At the r2SCAN+U level, monoclinic O₃V₂ shows a DOS effective mass md* of the conduction band of 3.9 mₑ, a conduction band effective density of states Nc at 300 K of 2e+20 cm⁻³, an energy offset of the next same-spin conduction band of 0.62 eV, an effective mass of a hole (m*h) of 5.0 mₑ, a m*_DOS,h of 10 mₑ and a NV (300 K) of 7.9e+20 cm⁻³.

According to r2SCAN+rVV10, I₆In₂PbTl₂ in C2/m, monoclinic has an average partial charge on thallium by Bader partitioning of 0.58 e, an average partial charge on lead by Bader partitioning of 1.01 e, an average partial charge on indium by Bader partitioning of 0.63 e and an average partial charge on iodine by Bader partitioning of -0.57 e.

According to r²SCAN, CuMg₇O₈ in P4/mmm, tetragonal has a formation energy of -2.7 eV/atom.

According to HSE06, IrNiO₆Sb in P4₂nm, tetragonal has a calculated Eg of 1.7 eV.